Simulation summary

We ran r2SCAN+U+rVV10 on KCuSbBr6 [No. 5] and found that its net magnetic moment is 0.00 μB per atom. When TiTa2O6 [C2/m] is calculated with r2SCAN, the mean spins with what they induce (Ti) is 0.80 μB.